MnCs<sub>2</sub>Br<sub>6</sub>, thin (111)-oriented layer, ~12 Å thick, indexed on the ordered crystal's axes, outermost Cs replaced by K
functional: hybrid DFT (HSE06)
ionization potential: 7.00 eV

PtSnHfSe<sub>6</sub> (R3), nanosheet, 1-layer
functional: r²SCAN+D3(BJ)
electron affinity: 4.81 eV

CuInTe2 (R3m), neutral In vacancy, 28-atom cell, from the pure elements
functional: hybrid DFT (HSE06)
remark: doubtful: it includes the strain energy of another functional's geometry
formation energy: 2.21 eV

TlMoO<sub>4</sub> (Cmmm)
functional: DFT (r2SCAN)
volume: 12.9 Å³/atom

CoAg (P3m1), (11-20) surface, 8.1 Å film
functional: rev-vdW-DF2
remark: doubtful: it includes the strain energy of another functional's geometry
surface energy: 1.41 J/m2

Ti3SiC (Pnma), (001) surface, 17.6 Å film
functional: hybrid DFT (HSE06)
remark: doubtful: it includes the strain energy of another functional's geometry
surface energy: 2.56 J/m2

monteponite (CdO), neutral interstitial O, 32-atom host supercell, O-rich regime
functional: MACE-MPA-0 (machine-learned potential)
formation energy: 1.18 eV

Sn<sub>12</sub>Sr<sub>3</sub>P<sub>2</sub>Se<sub>13</sub> (P1), closely spaced dopants
functional: DFT (PBEsol)
remark: doubtful: the reference from which the result counts may be unsound
interaction energy of the pair (negative for attraction): -0.170 eV